{"compound": "tetragonal HfCoNiSi2", "space_group": "I-4m2", "system": "(100)-oriented surface, thickness t = 7.5 Å", "method": "PET-OMat-S (machine-learned potential)", "surface energy [J m⁻²]": 2.2}
{"compound": "orthorhombic MoPtNi", "space_group": "Imm2", "method": "PET-OMat-S (machine-learned potential)", "volume [Å3/atom]": 14}
{"compound": "trigonal ordered W0.75Mo0.25Se1.75Te0.25", "space_group": "P3m1", "system": "neutral molybdenum antisite on the selenium site (Mo_Se) (site 5 of 7), 36-atom supercell, referenced to the pure elements", "method": "PET-OMat-S (machine-learned potential)", "remark": "doubtful: it includes the strain energy of another functional's geometry", "E_f [eV]": 4.5}
{"compound": "lithium gallium selenide (LiGaSe2)", "system": "thin (11-20)-oriented layer, about 8 Å thick, orientation given in the ordered crystal's axes, with tellurium in place of the outermost selenium", "method": "HSE06", "computed Eg^dir [eV]": 2.129}
{"compound": "PdPtTe2", "space_group": "R3m", "method": "optB88-vdW", "density of electronic states g(E) within roughly 0.4 eV on either side of the Fermi level [states/eV per atom]": 0.486}
{"compound": "m-hafnium oxide", "system": "(001)-oriented surface, thickness t = 10.3 Å", "method": "PBEsol", "surface energy [J m⁻²]": 1.7}
{"compound": "monoclinic BiVS2Se2", "space_group": "Pm", "system": "two-dimensional crystal, 1 ML", "method": "PBE+D3(BJ)", "energy of cleavage [J m⁻²]": 0.5}
{"compound": "rhombohedral Cs2HF", "space_group": "R-3m", "system": "(11-20)-oriented surface, thickness t = 4.4 Å", "method": "PBEsol+D3(BJ)", "computed band gap [eV]": 2.5}
{"compound": "tetragonal Hf3WO8", "space_group": "P-4m2", "method": "PBE", "volume [Å3/atom]": 11}
{"compound": "NiAs-type chromium antimonide", "system": "(11-20)-oriented surface, thickness t = 3.9 Å", "method": "LDA", "remark": "doubtful: it includes the strain energy of another functional's geometry", "surface energy [J m⁻²]": 1.1}
{"compound": "GaS", "space_group": "R-3m", "system": "sheet, 3 layers", "method": "PBE+D3(BJ)", "energy of cleavage [J m⁻²]": 0.3}
{"compound": "CsCl-type AlRh", "system": "platinum incorporated on the rhodium sublattice (Pt_Rh), 6.25% Pt substitution", "method": "PBEsol", "remark": "doubtful", "density of electronic states g(E) within roughly 0.4 eV on either side of the Fermi level [states/eV per atom]": 0.342}